Calculated properties

added oxygen atom in amorphous WSi2, in one cell, at the most stable site, with nearby atoms Si 1.68, Si 1.71, W 2.29 Å away, without zero-point energy by PBEsol on rescaled r²SCAN geometries (remark: not checked against measurements; the glass itself settled at a site, which makes this unsure; a learned potential made the glass) -> solution energy at the most stable site (per atom, from triplet O2 gas) -2.40 eV
2×2 In adatom structure of clean InN(0001), reaction NH3(g) → NH2* + H* (dissociative adsorption; NH2 goes to the In rest atom and H to the In adatom) at an adatom and the nearest rest atom (bare In and bare In), 1.30 nm² cell by transition-state theory on RPBE//r²SCAN+rVV10 (remark: r2SCAN+rVV10 missed its lab check on barriers; its electronic state is in doubt; the path was followed in a higher electronic state) -> log10 of the rate of crossing the barrier in s⁻¹ (from the gas at 1 Torr, per free site, 400 °C) -2.7, log10 of the rate of crossing the barrier in s⁻¹ (from the gas at 1 Torr, per free site, 550 °C) -1.7, log10 of the rate of crossing the barrier in s⁻¹ (from the gas at 1 Torr, per free site, 700 °C) -1.0
(110)-oriented rutile TiO2 with a bare surface, etch step NF3(g) → 2 F (each on 1 Ti) + NF (on 1 O), with the surface's Ti-O parted (NF3 breaking its N-F bond), 1.15 nm² cell by ωB97M-V//r²SCAN+rVV10 (remark: not checked against measurements; sensitive to the slab's thickness) -> adsorption energy before reaction (negative if bound) -0.49 eV, reaction energy (from the separated reactants to the product) -3.92 eV
GaN (gallium mononitride), Sc incorporated on the Ga sublattice paired with a F interstitial, charge 0, spin 1/2, about Cs symmetry, nucleus: Ga with 4 N at 1.95 Å, 1.95 Å from the atom with the most spin, mean of 2 alike by r²SCAN on HSE06 geometries (remark: this charge is never the stable one; the isotropic part lacks core polarization; in a test radical the isotropic part was over 25% off the all-electron value) -> isotropic ⁶⁹Ga hyperfine coupling a -76.5 MHz, axial ⁶⁹Ga hyperfine coupling b (A∥ = a + 2b) -2.36 MHz
HfO2:Sr (3.12 cat%) in the monoclinic P21/c phase with compensating V_O on 1.56% of sites, clamped to the polar phase's (001) plane at +2% biaxial strain, in its own lowest orientation, one quasi-random Hf31SrO63 cell by HSE06 on r²SCAN+rVV10 geometries (remark: not checked against measurements) -> energy relative to the polar Pca21 film -78.3 meV per formula unit
unhydroxylated α-quartz SiO2(0001) terminated by siloxane bridges, one impact of a neutral 25 eV H atom, incident along the normal, aimed at a point 0.1 Å from the highest Si atom, on a line that passes 1.57 Å from O at the top and 1.51 Å from O 0.1 Å below the top, slab at 0 K, depths below the host's highest atom, negative above it by r²SCAN molecular dynamics (remark: the pseudopotentials make the closest collision's repulsion too low; one trajectory, not a mean) -> distance from the projectile to its nearest atom (at 5.8 fs) 1.54 Å, distance from the projectile to its nearest atom (at 6.8 fs) 1.89 Å, distance from the projectile to its nearest atom (at 7.7 fs) 2.36 Å, distance from the projectile to its nearest atom (at 8.7 fs) 2.90 Å
Si0.5Ge0.5(100), dimers OH-terminated on Si and H-terminated on Ge, alternating sides along the row, band of the umbrella of CH3 bonded to N (6 modes per cell) at the reacting site after the step O-H* + Hf(NMe2)4 → O-Hf(NMe2)3* + HNMe2, 1.2 nm² cell by r²SCAN+rVV10 (remark: not checked against measurements; one random arrangement of the alloy; the product may have lower forms) -> infrared intensity (per cell, field normal to the surface) 2.5 km/mol
reaction TiI4(g) + 2 SiHCl3(g) + 2 H2(g) → TiSi(s) + SiCl4(g) + 2 HCl(g) + 4 HI(g) by optB88-vdW//rev-vdW-DF2 (remark: this method missed its lab check, putting depositions too far uphill) -> electronic reaction energy 4.89 eV, reaction free energy with each gas at 1 bar (200 °C) 3.56 eV, reaction free energy with each gas at 1 bar (300 °C) 3.31 eV, reaction free energy with each gas at 1 bar (400 °C) 3.07 eV
amorphous In-Zn-O with In:Zn = 5:1, In atom (with a share of the trapped electrons; neighbours O at 2.11, 2.16, 2.34 and 2.53 Å; nearest metal In at 3.01 Å; 1.76 Å from the defect) at an O vacancy (charge 0; the missing O was bonded to 3 In; nearest metals In at 1.8 Å, In at 1.9 Å, In at 2.4 Å, Zn at 3.0 Å and In at 3.8 Å) by HSE06 ΔSCF on r²SCAN geometries (remark: not checked against measurements; a learned potential made the glass) -> core-level In 3d binding-energy shift (relative to its element's mean in the defect-free film) -0.41 eV
amorphous Ga-Zn-O with Ga:Zn = 2:1, O atom (of a hydroxyl; neighbours Ga at 1.93 Å (which has 5 O), Ga at 2.09 Å (4 O); H at 0.973 Å; 0.97 Å from the defect) at interstitial H (charge -1; as a hydroxyl; nearest metals Ga at 2.4 Å, Ga at 2.5 Å, Ga at 2.6 Å, Ga at 2.8 Å and Zn at 3.0 Å) by r²SCAN (remark: such values missed their lab check; a learned potential made the glass; metals trap two of the electrons; includes a lasting rearrangement of the glass) -> quadrupole coupling C_Q of ¹⁷O -5.67 MHz, field-gradient asymmetry η 0.46
cation–anion codoped Pca2₁ Hf0.5Zr0.5O2 (La on 3.12% of cation sites, H on 1.56% of anion sites), stress-free, one quasi-random Zr16Hf15LaO63H cell by PBEsol (remark: not checked against measurements) -> lattice constant a 5.253 Å, lattice constant b 5.052 Å, lattice constant c 5.075 Å
gaseous AsOI2, name: diiodooxoarsenic by G0W0@ωB97X-D3(BJ)//ωB97X-D3(BJ) (remark: not checked against measurements) -> binding energy of occupied level 13 (counted from the highest, with levels of like energy grouped) 13.7 eV, binding energy of occupied level 14 (counted from the highest, with levels of like energy grouped) 13.8 eV, binding energy of occupied level 15 (counted from the highest, with levels of like energy grouped) 18.0 eV, binding energy of occupied level 16 (counted from the highest, with levels of like energy grouped) 18.5 eV, binding energy of occupied level 17 (counted from the highest, with levels of like energy grouped) 21.7 eV, binding energy of occupied level 18 (counted from the highest, with levels of like energy grouped) 22.6 eV
atomic B on the Si-terminated MnP-type RhSi(011) surface, axes b < a < c, 1.3 B atoms/nm², most stable site by rev-vdW-DF2 (remark: this method missed its lab check on pure metals) -> adsorption energy (B taken from gaseous BH3 minus 3/2 H2, negative if exothermic) -0.08 eV
amorphous In-Zn-O with In:Zn = 1:5, O atom (neighbours Zn at 1.89 Å (which has 4 O), Zn at 1.94 Å (4 O), Zn at 1.96 Å (3 O), Zn at 2.04 Å (5 O); 2.79 Å from the defect) at interstitial H (charge -1; as H on metal; nearest metals Zn at 1.7 Å, Zn at 1.7 Å, Zn at 2.9 Å, Zn at 3.1 Å and Zn at 3.2 Å) by r²SCAN (remark: such values missed their lab check; a learned potential made the glass; usually not the lowest form at this charge) -> quadrupole coupling C_Q of ¹⁷O 2.49 MHz, field-gradient asymmetry η 0.71
amorphous Ga-Zn-O with Ga:Zn = 5:1, O atom (bonded to 3 Ga; 3.09 Å from the defect) at interstitial H (charge -1; as a hydroxyl; nearest metals Ga at 2.4 Å, Ga at 2.5 Å, Ga at 2.8 Å, Ga at 3.0 Å and Ga at 3.2 Å) by r²SCAN (remark: such values missed their lab check; a learned potential made the glass; metals trap two of the electrons; includes a lasting rearrangement of the glass) -> quadrupole coupling C_Q of ¹⁷O 6.49 MHz, field-gradient asymmetry η 0.37
insertion reaction Nb(CH3)3Cl2 + SiF2 → Nb(SiF2CH3)(CH3)2Cl2 in the gas phase by r²SCAN-D4//ωB97X-D3(BJ) (remark: the same calculation in ωB97M-V missed its lab check on transition metals' reaction enthalpies) -> reaction enthalpy at 298 K -172.2 kJ/mol
Si(110), with one F on each top Si atom, etch step (*Si)SiF3 + Br(g) → *Si• + SiBrF3(g) (Br• breaking the last Si-Si back bond; once the site has reacted with 2 F2), 1.25 nm² cell by HSE06-D3(BJ)//r²SCAN+rVV10 (remark: not checked against measurements) -> desorption energy of the gaseous product 0.31 eV
hexagonal Ru (elemental ruthenium) (space group P6_3/mmc, hexagonal), unsupported (11-20) film with a thickness of 0.68 nm, made, 5 atomic layers, with 5 N atoms/nm² adsorbed in an ordered layer on the top face by r²SCAN (remark: not checked against measurements; magnetic here, unlike the bulk, perhaps spuriously) -> adsorption energy per N atom (against ½ N2, negative if bound, without zero-point energy) -0.52 eV
tetragonal ZrSiO4 (zirconium(IV) silicate) (space group I4_1/amd, tetragonal), Al incorporated on the Si sublattice paired with P incorporated on the Si sublattice, charge 0, atom: P with 4 O at 1.54 Å, part of the defect by r²SCAN -> Bader charge of P (ground state) 3.75 e
m-hafnium(IV) oxide, W incorporated on the Hf sublattice paired with a Hf vacancy, charge -1, spin 1/2, about C1 symmetry, nucleus: Hf with 7 O at 2.05 to 2.21 Å, 2.11 Å from the atom with the most spin by DD-PBE0 on HSE06 geometries (remark: this charge is never the stable one; the isotropic part lacks core polarization) -> isotropic ¹⁷⁷Hf hyperfine coupling a -25.1 MHz, axial ¹⁷⁷Hf hyperfine coupling b (A∥ = a + 2b) -0.60 MHz
In-Ga-Zn oxide (amorphous, 3:2:1 metal atomic ratio), O atom (neighbours In at 2.02 Å (which has 4 O), In at 2.09 Å (5 O), In at 2.16 Å (5 O); 2.61 Å from the defect) at an O vacancy (charge 0; the missing O was bonded to 1 In, 1 Ga and 1 Zn; nearest metals Zn at 1.6 Å, Ga at 1.6 Å, In at 2.2 Å, Ga at 3.2 Å and Ga at 3.7 Å), 1 eV broadening, energy scale calibrated to ZnO's measured peak by r²SCAN with half a core hole (remark: such values missed their lab check; a learned potential made the glass) -> onset of the O K-edge absorption (where the cross-section reaches 0.25 Mb) 530.93 eV, centroid of the O K-edge absorption (over 528 to 548 eV) 538.27 eV, peak energy of the O K-edge absorption (1st of 2 peaks) 532.1 eV, peak energy of the O K-edge absorption (2nd of 2 peaks) 538.3 eV
Pca2_1 Hf0.5Zr0.5O2(111) ferroelectric capacitor with Ir(111) electrodes under short-circuit boundary conditions, 6 cation planes thick, ordered alloy, fcc Ir strained to fit the film, abrupt single-domain model, polarization counted from cubic fluorite, with 1/2 H added for each outermost cation at its top interface, polarized toward the top interface by PBEsol on r²SCAN+rVV10 geometries (remark: not checked against measurements; includes any change in the interface's reconstruction) -> energy change from the stoichiometric interface (relative to H2 at 0 K, uncorrected) -0.41 eV per H added
In-Ga-Zn oxide (amorphous, 2:1:3 metal atomic ratio), Zn atom (bonded to 4 O; 3.56 Å from the defect) at interstitial H (charge +1; as a hydroxyl; nearest metals Ga at 2.4 Å, Zn at 2.6 Å, Zn at 2.7 Å, In at 2.7 Å and Ga at 3.0 Å) by r²SCAN (remark: such values missed their lab check; a learned potential made the glass) -> quadrupole coupling C_Q of ⁶⁷Zn 21.2 MHz, field-gradient asymmetry η 0.88
In-Ga-Zn oxide (amorphous, 2:1:2 metal atomic ratio), Zn atom (bonded to 4 O; 2.91 Å from the defect) at an O vacancy with one H 2.2 Å away (charge -1; as H on metal; the missing O was bonded to 2 In and 1 Zn; the metals nearest to the vacant site are Zn at 1.7 Å, In at 2.0 Å, In at 2.4 Å, Zn at 2.9 Å and Ga at 3.5 Å) by r²SCAN (remark: not checked against measurements; a learned potential made the glass; metals trap two of the electrons, and in HSE06 such forms are almost never as stable as charge +1; without the cell's charged background, about 0.2 eV higher per unit of positive charge; with the core hole its sign may differ) -> initial-state Zn 1s binding-energy shift (relative to its element's mean in the defect-free film) 0.27 eV, initial-state Zn 1s binding-energy shift (relative to the same atom without the defect) 0.28 eV